HfSSe (space group P3m1, No. 156), +0.5% biaxial strain in the (0001) plane by DFT (LDA) -> V/N 22.2 Å³ per atom
SrRuO3 (space group I4/mcm), +1.5% uniaxial strain along [100], other dimensions held by PET-OMat-S (machine-learned potential) -> E_strain 2.024 meV atom⁻¹, axial stress under uniaxial loading (tensile positive) 3.385 GPa